DFT results

Within r²SCAN molecular dynamics, the recoil ejection of Mo from the surface of molybdenum (100) (clean starting surface, added sulfur coverage 7.6 nm⁻²) (Mo given 8.432 eV along the outward surface normal, 9 Mo-Mo and 4 Mo-S bonds to the rest of the surface, Δz = 1.25 Å below the highest atom, 0.79 nm² cell, 0 K, single run) is found to have a force pulling the Mo back (at 135.08 fs) of 1.24 eV/Å, a force pulling the Mo back (at 177.55 fs) of 0.79 eV/Å and a force pulling the Mo back (at 237 fs) of 0.22 eV/Å.